Relaxed structures from a DFT study of an adlayer of Al(CH3) on Al-terminated D023-ZrAl3(110)

They can include metastable forms and reference structures, such as a clean host or a free molecule. Learned potentials proposed many of the starting structures, and made any amorphous part.

A slab (Al84C18H54Zr18), relaxed in rev-vdW-DF2 with the first 48 atoms held:
174
Lattice="12.1265 0 0 -0.2084 12.1247 0 0 0 27.5" pbc="T T F"
Al 6.063 0 6
Al 0.993 1.01 6
Al 8.05 2.021 6
Al 2.979 3.031 6
Al 10.036 4.042 6
Al 4.966 5.052 6
Al -0.104 6.062 6
Al 6.952 7.073 6
Al 1.882 8.083 6
Al 8.938 9.094 6
Al 3.869 10.104 6
Al 10.925 11.114 6
Al 3.529 0.505 7.417
Zr 10.662 1.439 7.417
Zr 5.437 2.602 7.417
Al 0.444 3.537 7.417
Al 7.502 4.546 7.417
Zr 2.508 5.481 7.417
Zr 9.41 6.644 7.417
Al 4.416 7.579 7.417
Al 11.474 8.588 7.417
Zr 6.481 9.523 7.417
Zr 1.256 10.685 7.417
Al 8.389 11.62 7.417
Al 6.063 0 8.834
Al 0.993 1.01 8.834
Al 8.05 2.021 8.834
Al 2.979 3.031 8.834
Al 10.036 4.042 8.834
Al 4.966 5.052 8.834
Al -0.104 6.062 8.834
Al 6.952 7.073 8.834
Al 1.882 8.083 8.834
Al 8.938 9.094 8.834
Al 3.869 10.104 8.834
Al 10.925 11.114 8.834
Zr 3.451 0.581 10.25
Al 10.584 1.516 10.25
Al 5.515 2.525 10.25
Zr 0.522 3.46 10.25
Zr 7.423 4.623 10.25
Al 2.43 5.558 10.25
Al 9.488 6.567 10.25
Zr 4.495 7.502 10.25
Zr 11.396 8.665 10.25
Al 6.403 9.599 10.25
Al 1.334 10.608 10.25
Zr 8.467 11.543 10.25
Al 6.076 0.008 11.632
Al 8.055 2.015 11.607
Al 10.036 4.035 11.613
Al 12.009 6.09 11.615
Al 1.885 8.09 11.59
Al 3.87 10.097 11.613
Al 1.012 1.021 11.722
Al 2.969 3.038 11.704
Al 4.977 5.054 11.682
Al 6.956 7.056 11.741
Al 8.957 9.083 11.713
Al 10.909 11.104 11.715
Al 0.425 3.599 12.999
Zr 2.518 5.531 13.004
Zr 6.475 9.514 13.034
Zr 10.707 1.425 13.12
Al 4.465 7.578 13.053
Zr 1.248 10.685 13.123
Zr 5.397 2.662 13.172
Zr 9.424 6.654 13.213
Al 11.437 8.61 13.232
Al 8.455 11.543 13.17
Al 3.502 0.527 13.26
Al 7.457 4.649 13.276
Al 8.058 1.872 14.275
Al 9.982 4.016 14.341
Al -0.098 5.986 14.337
Al 1.886 8.066 14.268
Al 3.896 10.027 14.315
Al 5.929 11.992 14.346
Al 2.761 3.123 14.526
Al 4.887 5.2 14.522
Al 8.903 9.153 14.593
Al 10.895 11.03 14.707
Al 1.028 0.842 14.782
Al 6.931 7.176 14.887
Al 0.124 3.079 15.56
Al 6.537 3.452 15.683
Al 4.618 1.482 15.763
Al 4.145 7.489 15.752
Al 9.94 1.019 15.87
Al 2.059 5.471 15.882
Al 1.417 10.543 15.869
Al 6.467 9.759 15.956
Al 10.352 7.234 16.068
H 8.422 4.629 16.505
Al 7.399 0.426 16.599
H 0.628 8.107 16.551
Al 9.153 10.582 16.858
C 11.774 8.254 17.045
C 7.536 4.403 17.145
H 11.546 9.335 17.081
Al 11.818 5.045 17.188
Al 12.111 0.475 17.331
H 2.606 1.12 17.361
H 6.953 5.284 17.443
Al 8.08 8.091 17.386
C 3.657 1.413 17.502
H 9.526 2.504 17.52
H 4.624 10.8 17.457
H 2.601 9.302 17.715
C 5.4 10.048 17.652
C 2.02 10.236 17.723
C 10.312 1.784 17.82
H 3.661 2.426 17.933
H 7.741 3.715 17.974
Al 9.322 5.734 17.992
H 4.905 9.142 18.035
H 5.017 4.149 18.089
Al 3.318 6.192 18.095
H 11.902 7.931 18.089
H 2.665 11.038 18.1
H 4.125 0.722 18.218
H 11.101 2.433 18.23
H 6.22 2.056 18.343
C 6.861 1.163 18.392
H 1.186 10.099 18.422
H 6.052 10.435 18.448
H 9.897 1.161 18.627
C 4.605 4.863 18.816
H 6.3 0.388 18.938
H 7.744 1.419 18.998
H 1.303 4.154 19.063
C 0.332 4.677 19.066
H 6.637 7.513 19.058
C 0.448 0.397 19.26
H 5.448 5.361 19.328
H 1.683 7.85 19.364
C 7.413 8.212 19.435
Al 9.162 9.669 19.416
H 1.472 0.058 19.458
C 2.654 7.371 19.539
H 11.746 4.054 19.63
H 4.072 4.286 19.591
H 0.451 5.616 19.63
H 0.326 1.391 19.719
H 3.378 8.168 19.779
H 11.679 11.834 19.782
C 9.089 5.14 19.867
H 10.836 7.649 19.861
H 6.817 9.026 19.876
H 9.332 4.068 19.954
H 8.047 5.27 20.2
H 7.917 7.649 20.237
H 11.593 9.214 20.205
H 3.93 11.2 20.202
H 2.621 2.399 20.315
C 10.643 8.656 20.259
H 7.516 11.542 20.308
H 2.566 6.734 20.437
H 9.746 5.687 20.56
C 8.47 11.09 20.607
H 9.204 11.909 20.707
H 6.532 3.1 21.116
H 5.357 10.982 21.241
C 4.384 11.49 21.165
C 3.017 2.342 21.343
H 10.402 8.541 21.331
Al 4.7 1.321 21.396
H 8.336 10.663 21.617
H 3.121 3.374 21.714
H 7.271 1.609 21.753
C 6.381 2.254 21.808
H 2.232 1.848 21.94
H 3.727 11.062 21.943
H 6.345 2.691 22.821

A slab (Al87C21H63Zr18), relaxed in rev-vdW-DF2 with the first 48 atoms held:
189
Lattice="12.1265 0 0 -0.2084 12.1247 0 0 0 27.5" pbc="T T F"
Al 6.063 0 6
Al 0.993 1.01 6
Al 8.05 2.021 6
Al 2.979 3.031 6
Al 10.036 4.042 6
Al 4.966 5.052 6
Al -0.104 6.062 6
Al 6.952 7.073 6
Al 1.882 8.083 6
Al 8.938 9.094 6
Al 3.869 10.104 6
Al 10.925 11.114 6
Al 3.529 0.505 7.417
Zr 10.662 1.439 7.417
Zr 5.437 2.602 7.417
Al 0.444 3.537 7.417
Al 7.502 4.546 7.417
Zr 2.508 5.481 7.417
Zr 9.41 6.644 7.417
Al 4.416 7.579 7.417
Al 11.474 8.588 7.417
Zr 6.481 9.523 7.417
Zr 1.256 10.685 7.417
Al 8.389 11.62 7.417
Al 6.063 0 8.834
Al 0.993 1.01 8.834
Al 8.05 2.021 8.834
Al 2.979 3.031 8.834
Al 10.036 4.042 8.834
Al 4.966 5.052 8.834
Al -0.104 6.062 8.834
Al 6.952 7.073 8.834
Al 1.882 8.083 8.834
Al 8.938 9.094 8.834
Al 3.869 10.104 8.834
Al 10.925 11.114 8.834
Zr 3.451 0.581 10.25
Al 10.584 1.516 10.25
Al 5.515 2.525 10.25
Zr 0.522 3.46 10.25
Zr 7.423 4.623 10.25
Al 2.43 5.558 10.25
Al 9.488 6.567 10.25
Zr 4.495 7.502 10.25
Zr 11.396 8.665 10.25
Al 6.403 9.599 10.25
Al 1.334 10.608 10.25
Zr 8.467 11.543 10.25
Al 8.042 2.023 11.617
Al 10.04 4.052 11.624
Al -0.104 6.084 11.6
Al 1.87 8.094 11.639
Al 3.854 10.107 11.614
Al 5.839 12.107 11.62
Al 0.983 1.013 11.677
Al 2.971 3.029 11.678
Al 4.994 5.062 11.71
Al 6.984 7.077 11.663
Al 8.945 9.108 11.73
Al 10.902 11.129 11.745
Zr 5.432 2.542 12.994
Al 0.458 3.551 13.006
Zr 10.639 1.504 13.081
Al 7.542 4.505 13.122
Zr 2.538 5.483 13.107
Zr 9.462 6.664 13.127
Zr 6.453 9.498 13.074
Al 8.352 11.642 13.123
Al 3.461 0.578 13.21
Al 4.429 7.55 13.155
Al 11.403 8.711 13.228
Zr 1.243 10.734 13.206
Al -0.012 5.937 14.293
Al 5.987 0.035 14.381
Al 6.942 6.933 14.402
Al 1.882 8.027 14.409
Al 3.89 10.122 14.362
Al 0.917 1.201 14.498
Al 8.016 2.013 14.463
Al 10.05 4.047 14.456
Al 5.036 4.98 14.536
Al 3.007 3.003 14.557
Al 10.691 11.235 14.638
Al 8.848 9.086 14.708
Al 0.595 3.72 15.7
Al 10.899 7.601 15.783
Al 5.561 2.397 15.87
Al 5.223 8.246 15.863
Al 0.417 9.74 15.889
Al 8.062 11.419 15.878
Al 2.328 11.605 15.943
Al 10.273 1.519 16.018
Al 7.209 4.534 15.973
Al 3.214 6.288 15.984
Al 8.6 6.767 16.421
Al 5.394 10.859 16.716
Al 2.778 8.977 16.934
Al 9.594 4.157 17.076
Al 7.437 9.085 17.209
H 1.831 1.593 17.31
C 2.58 0.803 17.446
Al 7.8 2.124 17.354
H 3.569 1.291 17.495
H 3.107 4.278 17.591
H 11.965 0.436 17.676
C 2.95 5.361 17.737
C 11.258 1.277 17.757
H 11.831 2.179 18.022
H 1.95 5.506 18.174
Al 11.407 8.834 18.164
H 11.113 5.523 18.269
H 2.398 0.299 18.408
H 9.72 10.882 18.37
H 3.701 5.72 18.458
H 10.56 1.057 18.576
H 6.733 6.172 18.624
C 4.866 11.383 18.564
H 5.187 0.342 18.689
H 7.394 12.008 18.679
C 10.419 4.875 18.833
H 3.83 11.118 18.797
C 3.163 8.631 18.857
C 7.776 0.931 18.961
H 4.249 8.631 19.033
C 10.435 10.33 18.996
H 0.649 6.788 19.231
H 2.774 7.651 19.158
C 7.433 9.003 19.227
H 5.509 10.883 19.303
H 11.2 11.05 19.334
H 11.013 4.117 19.364
Al 8.291 4.153 19.375
H 8.743 0.985 19.48
H 4.656 2.866 19.536
C 6.837 5.487 19.479
C 0.06 7.658 19.543
H 6.452 8.598 19.521
H 2.713 9.394 19.51
H 1.829 3.171 19.618
H 5.889 4.928 19.566
H 10.015 5.585 19.583
H 8.233 8.327 19.562
H 7.584 10.019 19.625
H 6.992 1.222 19.675
H 9.92 9.964 19.897
H 0.712 1.933 19.992
H 11.356 7.305 20.176
H 0.696 8.292 20.183
H 6.936 6.095 20.394
C 1.264 2.76 20.479
H 1.193 11.357 20.465
H 4.676 1.456 20.614
C 4.631 2.557 20.596
H 0.52 3.515 20.777
H 9.715 2.576 20.905
H 2.874 11.769 20.87
C 8.859 3.256 21.029
H 5.559 2.927 21.066
H 2.815 5.771 21.128
C 1.853 11.707 21.279
H 8.045 2.679 21.494
Al 3.049 3.243 21.547
H 5.306 7.523 21.696
H 4.753 9.211 21.68
H 8.641 11.422 21.68
H 6.888 11.721 21.729
H 9.161 4.037 21.751
H 8.685 6.91 21.778
H 9.807 8.294 21.844
Al 7.343 9.159 21.933
Al 1.407 1.282 22.03
C 2.822 5.131 22.026
H 1.858 10.908 22.04
C 5.486 8.52 22.13
C 7.695 11.092 22.141
C 8.849 7.905 22.226
H 11 0.958 22.402
H 1.878 5.322 22.563
H 3.64 5.501 22.666
C 11.828 1.391 22.99
H 11.538 2.424 23.243
H 5.229 8.446 23.202
H 7.77 11.336 23.216
H 8.994 7.736 23.308
C 2.857 2.123 23.369
H 3.928 2.392 23.448
H 2.881 1.082 23.747
H 11.868 0.824 23.934
H 2.319 2.725 24.115

A slab (Al66Zr18), relaxed in rev-vdW-DF2 with the first 48 atoms held:
84
Lattice="12.1265 0 0 -0.2084 12.1247 0 0 0 27.5" pbc="T T F"
Al 6.063 0 6
Al 0.993 1.01 6
Al 8.05 2.021 6
Al 2.979 3.031 6
Al 10.036 4.042 6
Al 4.966 5.052 6
Al -0.104 6.062 6
Al 6.952 7.073 6
Al 1.882 8.083 6
Al 8.938 9.094 6
Al 3.869 10.104 6
Al 10.925 11.114 6
Al 3.529 0.505 7.417
Zr 10.662 1.439 7.417
Zr 5.437 2.602 7.417
Al 0.444 3.537 7.417
Al 7.502 4.546 7.417
Zr 2.508 5.481 7.417
Zr 9.41 6.644 7.417
Al 4.416 7.579 7.417
Al 11.474 8.588 7.417
Zr 6.481 9.523 7.417
Zr 1.256 10.685 7.417
Al 8.389 11.62 7.417
Al 6.063 0 8.834
Al 0.993 1.01 8.834
Al 8.05 2.021 8.834
Al 2.979 3.031 8.834
Al 10.036 4.042 8.834
Al 4.966 5.052 8.834
Al -0.104 6.062 8.834
Al 6.952 7.073 8.834
Al 1.882 8.083 8.834
Al 8.938 9.094 8.834
Al 3.869 10.104 8.834
Al 10.925 11.114 8.834
Zr 3.451 0.581 10.25
Al 10.584 1.516 10.25
Al 5.515 2.525 10.25
Zr 0.522 3.46 10.25
Zr 7.423 4.623 10.25
Al 2.43 5.558 10.25
Al 9.488 6.567 10.25
Zr 4.495 7.502 10.25
Zr 11.396 8.665 10.25
Al 6.403 9.599 10.25
Al 1.334 10.608 10.25
Zr 8.467 11.543 10.25
Al 6.066 0 11.585
Al 8.049 2.022 11.586
Al 10.037 4.04 11.587
Al -0.103 6.061 11.587
Al 1.881 8.084 11.586
Al 3.869 10.101 11.585
Al 1.006 1.025 11.723
Al 2.965 3.018 11.723
Al 4.978 5.065 11.72
Al 6.939 7.06 11.722
Al 8.951 9.107 11.722
Al 10.912 11.102 11.72
Zr 10.652 1.447 13.049
Zr 5.444 2.596 13.047
Zr 2.501 5.491 13.049
Zr 9.418 6.635 13.049
Zr 1.262 10.679 13.047
Zr 6.471 9.532 13.05
Al 3.466 0.566 13.412
Al 0.508 3.474 13.42
Al 7.436 4.611 13.421
Al 4.478 7.521 13.423
Al 11.408 8.652 13.421
Al 8.448 11.559 13.423
Al 6.059 0.003 14.237
Al 8.046 2.022 14.235
Al 10.033 4.041 14.236
Al -0.104 6.065 14.236
Al 1.881 8.087 14.235
Al 3.866 10.108 14.237
Al 1.006 1.02 14.544
Al 2.97 3.018 14.544
Al 4.972 5.064 14.541
Al 6.944 7.066 14.544
Al 8.946 9.102 14.544
Al 10.914 11.108 14.541
